We ran HLE16 on K2HgSiSe4 in I-42m, No. 121 and found that its mean electronic dielectric constant ε_∞ is 4.241 and its n_avg (long-wavelength limit, mean over directions) is 2.059.
When Cd3BeS2Te2 in Pmm2, No. 25 is calculated with DFT (PBEsol) (remark: doubtful), the mean electronic dielectric constant ε_∞ is 8.129 and the n_avg (long-wavelength limit, mean over directions) is 2.851.